First-principles data

Q: What does HSE06 + one-dimensional multiphonon theory give for a native N interstitial in aluminium nitride (N↑ − N↓ equivalent to 1 μB at q = +2 and 2 μB at q = +1) (remark: other routes probably dominate; depends on where the coupling is taken; such values missed their lab check badly, and real capture can be far faster)?
A: The direct non-radiative multiphonon capture cross-section for holes at 300 K, defect initially in charge state +1 is 1.1e-20 cm², the direct non-radiative multiphonon capture cross-section for holes at 150 K, defect initially in charge state +1 is 9.5e-22 cm², the direct non-radiative multiphonon capture cross-section for holes at 450 K, defect initially in charge state +1 is 4e-20 cm², the C_p (300 K, direct multiphonon capture, defect charge q = +1 before capture) is 1e-13 cm³/s and the thermal activation energy of σ_p near 300 K, hole capture by the defect in charge state +1 is 0.09 eV.